HF2⁻-induced Ge–Ge cleavage of Ge(GeH3)2(OH)-GeH3 in water (cluster model for Ge), 3 extra explicit H2O, [etchant] = 1 M, direct route, no adduct
functional: LC-ωPBE-D3(BJ)/SMD//B3LYP-D4
remark: this method missed its lab check
Gibbs energy of the reactant complex relative to the separated reactants (25 °C): 22.5 kJ/mol
Gibbs energy of the first transition state relative to the separated reactants (Ge-F forms and Ge-Ge breaks, 25 °C): 139.9 kJ/mol
Gibbs energy of the intermediate relative to the separated reactants (with the bond broken and a new group on the center, 25 °C): 134.6 kJ/mol
Gibbs energy of the second transition state relative to the separated reactants (3 H transfers, 25 °C): 147.3 kJ/mol
Gibbs energy of the product complex relative to the separated reactants (25 °C): 19.0 kJ/mol

aqueous oxidation of the Si-Si bond of Si(OSiH3)(SiH3)(OH)-SiH3 (a cluster model of silicon with oxygen) by H2O2, extra explicit H2O: 3, etchant: 1 mol/L, reaction type: multistep oxidation
functional: LC-ωPBE-D3(BJ)/SMD//B3LYP-D4
remark: this method missed its lab check
Gibbs energy of the reactant complex relative to the separated reactants (25 °C): 23.5 kJ/mol
Gibbs energy of the first transition state relative to the separated reactants (Si-O forms and 3 H transfers, 25 °C): 77.6 kJ/mol
Gibbs energy of the intermediate relative to the separated reactants (adduct, 25 °C): 69.6 kJ/mol
Gibbs energy of the second transition state relative to the separated reactants (Si-O forms, Si-Si breaks, O-O breaks and 3 H transfers, 25 °C): 115.3 kJ/mol
Gibbs energy of the product complex relative to the separated reactants (25 °C): -516.9 kJ/mol

aqueous-phase Si–H bond breaking induced by HF2⁻ in the SiH(GeH3)F–H cluster representing SiGe, 3 additional explicit water molecules, 1 M etchant, associative mechanism
functional: DLPNO-CCSD(T)/CBS//B3LYP-D4 plus ωB97M-V/SMD solvation
remark: this method missed its lab check
Gibbs energy of the reactant complex relative to the separated reactants (25 °C): 33.1 kJ/mol
Gibbs energy of the intermediate relative to the separated reactants (adduct, 25 °C): 15.6 kJ/mol
Gibbs energy of the second transition state relative to the separated reactants (Si-H breaks and H transfer, 25 °C): 65.8 kJ/mol
Gibbs energy of the product complex relative to the separated reactants (25 °C): -97.0 kJ/mol

the aqueous cleavage of the Al-O bond of Al(OH)F(H2O)-OAl(OH)2(H2O) (a cluster model of Al2O3) by HF, 3 further explicit waters, etchant at 1 mol/L, a path on which the metal first binds the new group
functional: PBE0-D3(BJ)/SMD//B3LYP-D4
remark: this method missed its lab check; includes the metal's uptake of water; the metal may hold too few waters; forms with a further bridge, which can be much lower, were left out
Gibbs energy of the reactant complex relative to the separated reactants (25 °C): -31.9 kJ/mol
Gibbs energy of the first transition state relative to the separated reactants (Al-F forms and H transfer, 25 °C): 23.3 kJ/mol
Gibbs energy of the intermediate relative to the separated reactants (with the bond whole and a new group other than water on the metal, 25 °C): -63.4 kJ/mol
Gibbs energy of the second transition state relative to the separated reactants (Al-O breaks, 25 °C): -16.2 kJ/mol
Gibbs energy of the product complex relative to the separated reactants (25 °C): -47.6 kJ/mol

the aqueous cleavage of the Al-O bond of Al(OH)2(H2O)-OSi(OH)3 (a cluster model of a silicate of Al) by H3PO4, 3 further explicit waters, etchant at 1 mol/L, a path on which the metal first binds the new group
functional: ωB97M-V/SMD//B3LYP-D4
remark: this method missed its lab check; includes the metal's uptake of water; the metal may hold too few waters; forms with a further bridge, which can be much lower, were left out
Gibbs energy of the reactant complex relative to the separated reactants (25 °C): -12.2 kJ/mol
Gibbs energy of the first transition state relative to the separated reactants (Al-O forms, 25 °C): 6.2 kJ/mol
Gibbs energy of the first intermediate relative to the separated reactants (with the bond whole and a new group other than water on the metal, 25 °C): -2.9 kJ/mol
Gibbs energy of the second transition state relative to the separated reactants (2 H transfers, 25 °C): 1.8 kJ/mol
Gibbs energy of the second intermediate relative to the separated reactants (with the bond whole and a new group other than water on the metal, 25 °C): -40.4 kJ/mol
Gibbs energy of the third transition state relative to the separated reactants (2 H transfers, 25 °C): 1.3 kJ/mol

the aqueous cleavage of the Si-O bond of Si(OSiH3)2F-OSiH3 (a cluster model of SiO2) by two HF, 3 further explicit waters, etchant at 1 mol/L, its parts already together, associative path
functional: ωB97M-V/C-PCM//B3LYP-D4
remark: this method missed its lab check
Gibbs energy of the reactant complex relative to the separated reactants (25 °C): 41.0 kJ/mol
Gibbs energy of the first transition state relative to the separated reactants (Si-F forms and H transfer, 25 °C): 75.1 kJ/mol
Gibbs energy of the first intermediate relative to the separated reactants (adduct, 25 °C): 51.1 kJ/mol
Gibbs energy of the second transition state relative to the separated reactants (2 H transfers, 25 °C): 60.4 kJ/mol
Gibbs energy of the second intermediate relative to the separated reactants (adduct, 25 °C): 53.5 kJ/mol
Gibbs energy of the third transition state relative to the separated reactants (Si-O breaks, 25 °C): 63.1 kJ/mol

the aqueous cleavage of the Si-O bond of Si(OH)3-OSiH3 (a cluster model of SiO2) by F⁻, 2 further explicit waters, etchant at 1 mol/L, associative path
functional: ωB97M-V/SMD//B3LYP-D4
remark: this method missed its lab check
Gibbs energy of the reactant complex relative to the separated reactants (25 °C): -3.4 kJ/mol
Gibbs energy of the first transition state relative to the separated reactants (Si-F forms, 25 °C): 20.5 kJ/mol
Gibbs energy of the intermediate relative to the separated reactants (adduct, 25 °C): 7.0 kJ/mol
Gibbs energy of the second transition state relative to the separated reactants (Si-O breaks, 25 °C): 41.1 kJ/mol
Gibbs energy of the product complex relative to the separated reactants (25 °C): 15.7 kJ/mol

attack of aqueous HF on GeH2(SiH3)–H (molecular model of SiGe) with Ge–H bond rupture, 3 extra explicit H2O, [etchant] = 1 M, direct route, no adduct
functional: LC-ωPBE-D3(BJ)/SMD//B3LYP-D4
remark: this method missed its lab check
Gibbs energy of the reactant complex relative to the separated reactants (25 °C): 28.6 kJ/mol
Gibbs energy of the transition state relative to the separated reactants (Ge-F forms, Ge-H breaks and 4 H transfers, 25 °C): 149.0 kJ/mol
Gibbs energy of the product complex relative to the separated reactants (25 °C): 20.7 kJ/mol

the aqueous oxidation of the Ge-Ge bond of Ge(GeH3)(OH)2-GeH3 (a cluster model of germanium) by Cl2, 3 further explicit waters, etchant at 1 mol/L, one-step oxidation
functional: LC-ωPBE-D3(BJ)/SMD//B3LYP-D4
remark: this method missed its lab check
Gibbs energy of the reactant complex relative to the separated reactants (25 °C): 16.8 kJ/mol
Gibbs energy of the transition state relative to the separated reactants (2 Ge-Cl bonds form, Ge-Ge breaks and Cl-Cl breaks, 25 °C): 100.7 kJ/mol
Gibbs energy of the product complex relative to the separated reactants (25 °C): -299.8 kJ/mol

oxidative attack of H2O2 together with HF on the Si–Si bond of the silicon model cluster SiH2(SiH3)-SiH3 in water, extra explicit H2O: 3, etchant: 1 M and preassociated, oxidation: single-step
functional: DLPNO-CCSD(T)/CBS//B3LYP-D4 plus ωB97M-V/SMD solvation
remark: this method missed its lab check
Gibbs energy of the reactant complex relative to the separated reactants (25 °C): 29.9 kJ/mol
Gibbs energy of the transition state relative to the separated reactants (2 Si-O bonds form, Si-Si breaks, O-O breaks and 2 H transfers, 25 °C): 125.6 kJ/mol
Gibbs energy of the product complex relative to the separated reactants (25 °C): -472.4 kJ/mol

Si–O scission in SiO2 by F⁻(aq) with NH4⁺(aq) (cluster model: SiF3-OSiH3), associative reaction path, 1 M etchant as a preformed complex, 3 added explicit waters
functional: ωB97M-V/SMD//B3LYP-D4
remark: this method missed its lab check
Gibbs energy of the reactant complex relative to the separated reactants (25 °C): 31.3 kJ/mol
Gibbs energy of the first intermediate relative to the separated reactants (adduct, 25 °C): -29.5 kJ/mol
Gibbs energy of the second transition state relative to the separated reactants (Si-O forms, 25 °C): -13.7 kJ/mol
Gibbs energy of the second intermediate relative to the separated reactants (adduct, 25 °C): -27.7 kJ/mol
Gibbs energy of the third transition state relative to the separated reactants (3 H transfers, 25 °C): 6.9 kJ/mol
Gibbs energy of the third intermediate relative to the separated reactants (adduct, 25 °C): -6.4 kJ/mol

aqueous cleavage of the Si-O bond of Si(CH3)3-OSiH3 (a cluster model of a low-k organosilicate) by HO2⁻ (keeping its O-O bond), 3 additional explicit water molecules, 1 M etchant, associative mechanism
functional: ωB97M-V/SMD//B3LYP-D4
remark: this method missed its lab check
Gibbs energy of the reactant complex relative to the separated reactants (25 °C): 21.8 kJ/mol
Gibbs energy of the first transition state relative to the separated reactants (Si-O forms, 25 °C): 53.6 kJ/mol
Gibbs energy of the intermediate relative to the separated reactants (adduct, 25 °C): 48.1 kJ/mol
Gibbs energy of the second transition state relative to the separated reactants (Si-O breaks, 25 °C): 59.2 kJ/mol
Gibbs energy of the product complex relative to the separated reactants (25 °C): 14.3 kJ/mol